Simulation summary

When a (100)-oriented Sr₂Ca₃Ag₂ surface (space group C2/m) (terminated by a half-occupied layer of Ca over Ca and SrAg) is calculated with r2SCAN, the out-of-plane displacement of outer calcium atoms (positive away from the slab centre) is -0.22 Å.